First-principles data

At the hybrid DFT (HSE06) level, oxygen-vacancy–selenium complex near the interface of an amorphous Al2O3 film on amorphous InGaZnO4 (0.2 Å from interface 1 on the amorphous InGaZnO4 side) (remark: one site in one model; a lower structure may be missing; the passivant doesn't stay bonded at the defect; includes a wider rearrangement of the stack; its depth differs with its charge; not checked against measurements) shows a passivation reaction energy (negative if exothermic) exchanging atoms with trigonal Se (Fermi level at mid-gap of amorphous InGaZnO4) of -0.87 eV and a ΔE_rxn for passivation from H2Se releasing H2 (exothermic negative), at mid-gap E_F of amorphous InGaZnO4 of -0.88 eV. According to DFT (r2SCAN), oxygen-vacancy–selenium complex near the interface of an amorphous SiO2 film on amorphous InGaZnO4 (0.8 Å from interface 1 on the amorphous InGaZnO4 side) (remark: one site in one model; a lower structure may be missing; not checked against measurements) has a passivation reaction energy (negative if exothermic) exchanging atoms with trigonal Se (Fermi level at mid-gap of amorphous InGaZnO4) of 0.86 eV and a ΔE_rxn for passivation from H2Se releasing H2 (exothermic negative), at mid-gap E_F of amorphous InGaZnO4 of 0.70 eV.